DFT results

Cs3TlCl4 (I4/mmm)
functional: TASK
CBM effective mass: 0.87 m₀

GaAsO4 (Cmmm)
functional: DFT-PBEsol
CBM effective mass: 0.21 m₀

IrNbPb (F-43m, cubic)
functional: WC
CBM effective mass: 0.24 m₀

BaCaSnF8 (Cm)
functional: MS1
CBM effective mass: 0.81 m₀

ZnGaPO (Pca21)
functional: DFT-HSE06
CBM effective mass: 0.19 m₀

NiGeF6 (R-3)
functional: DFT-PBEsol
CBM effective mass: 3.68 m₀

MgS5SeZn5 (Cm, monoclinic)
functional: DFT-r2SCAN
CBM effective mass: 0.19 m₀

Pb3Cl3IBr2 (R3)
functional: r2SCAN+rVV10
CBM effective mass: 0.46 m₀

RbLiSnCl6 (P312)
functional: mTASK
CBM effective mass: 2.96 m₀

H3K2Rb (Immm, orthorhombic)
functional: DFT-PBEsol
CBM effective mass: 0.51 m₀

Al4S4SeTe (Cm, monoclinic)
functional: r2SCAN+D3(BJ)
CBM effective mass: 0.70 m₀

Al2InGa2As5 (Cm)
functional: mBJ
CBM effective mass: 0.11 m₀

Br4CsInRb2 (P2/m, monoclinic)
functional: optB88-vdW
CBM effective mass: 0.62 m₀

Ag3BiK3P (R3m, rhombohedral)
functional: r2SCAN+D3(BJ)-ATM+SOC
CBM effective mass: 0.27 m₀

K5H4F (Immm)
functional: DFT-PBEsol
CBM effective mass: 0.64 m₀

AgLiSe3SiTeZn (P1, triclinic)
functional: DFT-PBEsol
CBM effective mass: 0.16 m₀